First-principles data

[rev-vdW-DF2] Ag2Au5Pd2, (001) thin film, about 8 Å thick (on the ordered crystal's own axes), with Cu for the outermost Au (remark: doubtful): density of states within about 0.2 eV of the Fermi level = 0.285 states/eV per atom
[DFT (LDA)] ordered W0.2Mo0.8Se2 [Cm], sulfur substituting for selenium (S_Se) (site 2 of 10), 1 in 20: calculated widest gap near the Fermi level = 0.838 eV, calculated gap between filled and empty levels = 0.838 eV; vs expt.: undoped W0.2Mo0.8Se2 (alloy, P63/mmc): smallest direct gap 1.55 eV (single crystal, 300 K, A exciton transition energy, exciton binding not added, piezoreflectance)
[rev-vdW-DF2] Ba2Ga4Pt5 [Fmmm], cadmium substituting for gallium (Cd_Ga), 1 in 12 (remark: doubtful: it includes the strain energy of another functional's geometry): substitution energy = 0.79 eV
[DFT-r2SCAN] Cr3GaC [Cmcm] (remark: doubtful): density of states within about 0.4 eV of the Fermi level = 0.591 states/eV per atom, spin polarisation near the Fermi level = 5.11 %, largest spin moment on one atom = 2.019 μB